DFT results

Al7N2P5 (No. 160) by r2SCAN+D4 → atomic volume 17.3 A^3/atom